Simulation summary

## Si, interstitial Ar (Ar_i), neutral, defect concentration 1 × 10²⁰ cm⁻³
PBEsol (partly with r2SCAN force constants) + T-matrix and Boltzmann transport results
remark: the same calculation in r2SCAN missed its lab check
κ_L (300 K, boundary MFP 20 nm): 10.7 W m⁻¹ K⁻¹
κ_L (300 K, boundary MFP 100 nm): 19.5 W m⁻¹ K⁻¹
κ_L (300 K, boundary MFP 1000 nm): 34.1 W m⁻¹ K⁻¹

## 3C-SiC, Sr incorporated on the Si sublattice (Sr_Si), defect density 1e20 cm-3, +2 charge state, 2 unpaired spins, electron-phonon scattering not included
HSE06 (partly with r2SCAN force constants) + T-matrix and Boltzmann transport results
remark: the same calculation in r2SCAN missed its lab check on dopants that give free carriers; the defect's scattering is probably a little low; leaves out scattering by the defect's spin or reorientation; may not be converged in the phonon mesh; from a small supercell, whose images affect the defect strongly
κ_L (300 K, boundary MFP 20 nm): 29.5 W m⁻¹ K⁻¹
κ_L (300 K, boundary MFP 100 nm): 62.9 W m⁻¹ K⁻¹
κ_L (300 K, boundary MFP 1000 nm): 98.0 W m⁻¹ K⁻¹

## Ge
r2SCAN + Boltzmann transport (3- and 4-phonon and isotope scattering) results
remark: only informally compared with measurements
κ_L (300 K, boundary MFP 20 nm): 8.62 W m⁻¹ K⁻¹
κ_L (300 K, boundary MFP 100 nm): 19.9 W m⁻¹ K⁻¹
κ_L (300 K, boundary MFP 1000 nm): 37.5 W m⁻¹ K⁻¹

## GaAs, Co incorporated on the Ga sublattice (Co_Ga), defect density 1e20 cm-3, -1 charge state, 3 unpaired spins, electron-phonon scattering not included
PBEsol (partly with r2SCAN force constants) + T-matrix and Boltzmann transport results
remark: the same calculation in r2SCAN missed its lab check on dopants that give free carriers; the defect's scattering is probably a little low; leaves out scattering by the defect's spin or reorientation; the change in the bonds probably reaches beyond the atoms calculated
LTC at 300 K with the defect modelled solely by changes in interatomic force constants: 32.4 W m⁻¹ K⁻¹

## cubic diamond (C), substitutional Pt dopant (Pt_C), defect density 1e20 cm-3, -1 charge state, 3 unpaired spins, electron-phonon scattering not included
HSE06 (partly with r2SCAN force constants) + T-matrix and Boltzmann transport results
remark: the same calculation in r2SCAN missed its lab check on dopants that give free carriers; leaves out scattering by the defect's spin or reorientation; from a small supercell, whose images affect the defect strongly
lattice thermal conductivity κ_L at 300 K in the mass-only approximation for defect scattering: 520 W m⁻¹ K⁻¹
LTC at 300 K with the defect modelled solely by changes in interatomic force constants: 1000 W m⁻¹ K⁻¹

## ZnInGaO4 (space group R3m), Si on Ga's site, ordered model, charge +1, no free-carrier scattering, averaged over directions
PBEsol (partly with r2SCAN force constants) + T-matrix and Boltzmann transport results
remark: the same calculation in r2SCAN missed its lab check on dopants that give free carriers; the defect's scattering is probably a little low; the real, disordered material conducts heat much less well
κ_lat(300 K) at a defect concentration of 1×10¹⁷ cm⁻³: 23.2 W m⁻¹ K⁻¹
lattice thermal conductivity at 300 K for a defect concentration of 1 × 10¹⁸ cm⁻³: 23.2 W m⁻¹ K⁻¹
κ_lat(300 K) at a defect concentration of 1×10¹⁹ cm⁻³: 23.1 W m⁻¹ K⁻¹
lattice contribution to the thermal conductivity at 300 K with 1 × 10²⁰ defects per cm³: 22.0 W m⁻¹ K⁻¹
lattice thermal conductivity κ_L (300 K, 1e21 defects/cm³): 17.1 W m⁻¹ K⁻¹

## c-BN, Ge incorporated on the B sublattice (Ge_B), +1 charge state, excluding phonon scattering by free carriers
HSE06 (partly with r2SCAN force constants) + T-matrix and Boltzmann transport results
remark: the same calculation in r2SCAN missed its lab check on dopants that give free carriers; the defect's scattering is probably a little low; from a small supercell, whose images affect the defect strongly
κ_lat(300 K) at a defect concentration of 1×10¹⁷ cm⁻³: 900 W m⁻¹ K⁻¹
lattice thermal conductivity at 300 K for a defect concentration of 1 × 10¹⁸ cm⁻³: 863 W m⁻¹ K⁻¹
κ_lat(300 K) at a defect concentration of 1×10¹⁹ cm⁻³: 702 W m⁻¹ K⁻¹
lattice contribution to the thermal conductivity at 300 K with 1 × 10²⁰ defects per cm³: 373 W m⁻¹ K⁻¹
lattice thermal conductivity κ_L (300 K, 1e21 defects/cm³): 118 W m⁻¹ K⁻¹

## InP, Ge incorporated on the P sublattice (Ge_P), defect charge -1, concentration 1e20 cm⁻³, carrier-phonon scattering not included
PBEsol (partly with r2SCAN force constants) + T-matrix and Boltzmann transport results
remark: the same calculation in r2SCAN missed its lab check on dopants that give free carriers; the defect's scattering is probably a little low
LTC at 300 K with the defect modelled solely by changes in interatomic force constants: 36.4 W m⁻¹ K⁻¹